- amorphous 2:1:3 indium-gallium-zinc oxide, Zn atom (bonded to 5 O; 3.38 Å from the defect) at an O vacancy holding one H (charge +1; as H on metal; the missing O was bonded to 1 In and 2 Zn; nearest metals Zn at 1.8 Å, In at 2.0 Å, Zn at 2.6 Å, Zn at 3.4 Å and Zn at 3.4 Å): HSE06 on r²SCAN geometries (remark: such values missed their lab check; a learned potential made the glass) zinc-67 quadrupolar coupling C_Q 7.4 MHz
- low quartz (silicon dioxide), defect pair of a vacancy on the Si sublattice and a S atom occupying an O lattice site, charge +1, spin 1/2, about C1 symmetry, nucleus: S with 2 O at 1.57 to 1.59 Å, part of the defect and with the most spin: DD-PBE0 on HSE06 geometries (remark: this charge is never the stable one) local spin population from Voronoi analysis 0.537 electrons
- 4H-carborundum, defect pair of a vanadium atom occupying a Si lattice site and an Al atom occupying a Si lattice site, 4H polytype, charge -1, spin 1/2, on the hexagonal site of Si and the quasi-cubic site of Si, about Cs symmetry, nucleus: C with 3 Si at 1.86 to 1.88 Å and 1 V at 1.98 Å, 1.98 Å from the atom with the most spin: DD-PBE0 on HSE06 geometries isotropic ¹³C hyperfine coupling constant -16.6 MHz, dipolar part of the ¹³C hyperfine interaction, (A∥ − A_iso)/2 -0.88 MHz, local spin population from Voronoi analysis -0.008 electrons
- AlN(0001) with 75% F coverage relative to the top-layer Al sites, surface F atom (bonded to Al; accepting an H bond from N; 0.1 Å below the adsorbate-free surface's top heavy atom; F-Al 1.68 Å) beside intact adsorbed NH3, coverage 1.00 × 10¹⁴ cm⁻²: r²SCAN on r²SCAN+rVV10 geometries (remark: the slab has an unscreened polarization field; a bond of the surface opens) ground-state Bader charge of F -0.86 e, Bader charge on F in the core-hole state, including the charge of the hole -0.02 e
- rock salt AlN with Mg on 25% of the cation sites and Sn on 25% of the cation sites, stress-free, one quasi-random Al24Mg12Sn12N48 cell: r²SCAN+rVV10 V per cation 19.38 Å^3
- MgZnO2, Pmc2₁ phase, with 3.12% of O replaced by F (1.3 × 10^21 cm^-3), ordered alloy, periodic array of neutral dopants, site beside 2 Mg and 2 Zn, at the undoped r2SCAN lattice, site symmetry m: DFT-r2SCAN (remark: not checked against measurements; another form is close in energy, and other methods may prefer it) average first-shell distance around fluorine 2.151 angstrom, distance from F to its closest neighboring atom 2.004 angstrom, maximum F–ligand bond length 2.293 angstrom, off-site displacement of the fluorine atom 0.12 angstrom, mean radius R1 of the replaced atom's first coordination shell in the dopant-free host 1.977 angstrom, ⟨Δa/a⟩ expected on full cell relaxation 0.346 %
- tantalum mononitride (space group P-62m), Ir in solid solution, chemical-potential range limited by precipitation of the pure elements or by vacancies forming spontaneously, without other compounds as competing phases: RPBE on r²SCAN geometries (remark: not checked against measurements; may not be converged with the cell's size; this route is in doubt) Q_int (equilibrium, Ta-rich, from the most stable site) 6.64 eV, Q_int (equilibrium, N-rich, from the most stable site) 8.60 eV
- hydroxylated (-111) surface of monoclinic HfO2 with 2.3 terminal and 2.3 bridging OH groups per nm², surface O atom (bonded to 2 Hf, and to C of the adsorbate; 0.9 Å below the adsorbate-free surface's top heavy atom) beside intact adsorbed CH2, coverage 0.76 × 10¹⁴ cm⁻²: r²SCAN+rVV10 (remark: at best metastable, as a reacted form is lower; a bond of the surface opens) min. O-Hf bond distance 2.13 angstrom, maximum O–Hf bond length 2.20 angstrom, length of the O-C bond to the adsorbed species 1.48 angstrom